r2SCAN+rVV10 predicts that C6H14O5 (No. 5) (at 3 GPa) has a hole mass (harmonic mean over directions) of 1.954 m_e. HLE17 gives C16H22N2O4S (No. 1) (at 4 GPa) a hole mass (harmonic mean over directions) of 0.969 m_e. GLLB-SC predicts that Na2SeS (No. 186) (+1.6% biaxial strain in the (10-10) plane, other dimensions held) has a hole mass (harmonic mean over directions) of 1.121 m_e. OFR2 predicts that Ga4Al3P2As5 (No. 44) has a hole mass (harmonic mean over directions) of 0.204 m_e. r²SCAN predicts that CO2 (No. 62) has a hole mass (harmonic mean over directions) of 4.194 m_e. GLLB-SC predicts that AgCN (No. 160) has a hole mass (harmonic mean over directions) of 1.737 m_e. r²SCAN gives PbCdS2 (No. 122) (remark: doubtful) a hole mass (harmonic mean over directions) of 1.378 m_e. mBJ predicts that Cd2LuSbO6 (No. 12) (remark: doubtful) has a hole mass (harmonic mean over directions) of 2.774 m_e. BEEF-vdW predicts that C2As2F12N2Te4 (No. 14) (at 4 GPa) (remark: doubtful) has a hole mass (harmonic mean over directions) of 2.663 m_e. SG4 predicts that Cs2AuP (No. 63) has a hole mass (harmonic mean over directions) of 0.693 m_e. revTPSS predicts that Ag3P (No. 221) has a hole mass (harmonic mean over directions) of 0.625 m_e. GGA-PBEsol predicts that ZnInGaSe3Te (P1) (+1.2% uniaxial strain along [100]) has a hole mass (harmonic mean over directions) of 0.234 m_e, an energy relative to the unstrained cell of 0.377 meV/atom and a uniaxial stress, positive in tension of 0.409 GPa. GGA-PBEsol gives LaYO3 (No. 187) (+0.8% biaxial strain in the (0001) plane) a hole mass (harmonic mean over directions) of 1.593 m_e, an energy relative to the unstrained cell of 1.568 meV/atom and a mean in-plane stress, positive in tension of 1.651 GPa. GGA-PBEsol gives Pb6Se5Te (P-3m1) (remark: doubtful: the gap is so narrow that the bands may be inverted) a hole mass (harmonic mean over directions) of 0.100 m_e. HSE06 gives Cs3Rb2AuBiSb (No. 160) (remark: doubtful) a hole mass (harmonic mean over directions) of 0.997 m_e. TASK gives Ga2SeTe2 (No. 44) (+0.75% uniaxial strain along [100]) a hole mass (harmonic mean over directions) of 0.759 m_e.